Within r2SCAN meta-GGA, Ba3Pd2In3 [Cmcm] is found to have an electric field gradient (EFG) Vzz at palladium nuclei of -7.33 ×10²¹ V/m², an electric field gradient asymmetry η at the palladium nucleus of 0.64, a Pd quadrupolar coupling magnitude of 117 MHz and a Pd NQR frequency ν_NQR (highest line) of 32.8 MHz. Nb4 Pt3 Rh1 [No. 12] was studied in r2SCAN meta-GGA, where its electric field gradient (EFG) Vzz at rhodium nuclei equals -2.27 ×10²¹ V/m² and its electric field gradient asymmetry η at the rhodium nucleus equals 0.13. KNaZrS3 [C2/c] was studied in r2SCAN+rVV10, where its effective mass mn* for electrons 6° away from [101̄] equals 0.74 m0, its effective mass mn* for electrons 4° away from [101] equals 1.8 m0 and its electron effective mass along b equals 2.4 m0. Mg1 Sb1 Tl1 [No. 62] was studied in r2SCAN+rVV10, where its energy above the hull (EAH) equals 0.0 meV atom⁻¹, its cohesive energy equals 2.63 eV per atom, its ρ equals 6.87 g/cm3 and its DFT+SOC formation energy equals -0.281 eV per atom.